{"formula": "hexagonal GaNb4C2S", "sg": "P-6m2", "xc": "DFT (r2SCAN)", "imaginary part of the interband dielectric function at 0.5 eV": 71, "imaginary part of the interband dielectric function at 0.75 eV": 68, "imaginary part of the interband dielectric function at 1 eV": 54, "imaginary part of the interband dielectric function at 1.25 eV": 29, "imaginary part of the interband dielectric function at 1.5 eV": 26, "imaginary part of the interband dielectric function at 2 eV": 15}
{"formula": "tetragonal Pd5GeP", "sg": "P4/mmm", "xc": "DFT (r2SCAN)", "imaginary part of the interband dielectric function at 3 eV": 12, "imaginary part of the interband dielectric function at 5 eV": 6.6}